We ran rev-vdW-DF2 on WCl(ads) on Si-terminated WSi₂(112), tetragonal phase and found that its minimum adsorbate–surface W–Si distance is 2.49 Å, its shortest W_ads–W_surf distance is 3.23 Å and its r(W–Cl) within the adsorbate is 2.27 Å.